Computed values

Q: What does HSE06 give for FePTe (P21/c) (on the lattice of FeAsTe)?
A: The average nearest-neighbor distance is 2.354 Å and the mean distance between the phosphorus site and the 3 closest atoms is 2.281 Å.